DFT results

Compound; Symmetry; System; Method; Remark; Result
Hf3NbV8; Cm; neutral Hf vacancy (next to 3 Hf, 1 Nb and 12 V), 36-atom cell, from the pure elements; BEEF-vdW; doubtful: it includes the strain energy of another functional's geometry; formation enthalpy 4.01 eV
AgMgRbTe2; I-4m2; (100) face, 6.7 Å thin film; HISS+SOC; -; electron affinity χ 2.86 eV
ordered CdSe0.4Te0.6; Imm2; (100) face, 4.5 Å thin film; PBEsol+D3(BJ); doubtful: it includes the strain energy of another functional's geometry; specific surface energy 0.47 J/m²
tetragonal scheelite BiO4V; I41/a; substitutional Cd on the vanadium site, 1 in every 4 substituted; AM05; -; "M_tot per cell 0.945 μB; largest local magnetic moment (spin contribution) 0.178 μB"